Formula & System & Method & Remark & Energy change from the bare film (per pair of charges put on the faces, taking up HF and NH3 and giving off H2O, negative if favorable) [eV] \\
\hline
a free-standing (001) film of 6 cation layers cut from polar orthorhombic (Pca21) Hf0.5Zr0.5O2 & polar axis c, Hf and Zr in alternate planes, with 1 × (O replaced by N on the positive face and O replaced by F on the negative face) per 26 Å² cell & LDA on r2SCAN+rVV10 geometries & not checked against measurements; rough, as the bare film leaves this phase & 2.072 \\